First-principles data

According to DFT-HSE06, antisite P on the In sublattice (P<sub>In</sub>) in InP (charge +1, spin 1/2, about C3v symmetry, nucleus: P with 1 P at 2.28 Å and 3 In at 2.62 to 2.66 Å, 3.98 Å from the atom with the most spin, mean of 3 alike) (remark: its structure isn't quite that of the measured centre) has an atomic spin population (Voronoi partitioning) of 0.070 electrons, a s contribution to the site's PAW-sphere spin magnetisation of 0.004 electrons, a site-projected net spin of p character (PAW sphere) of 0.028 electrons and an atomic d spin population ρ<sub>d</sub> (PAW sphere) of 0.002 electrons.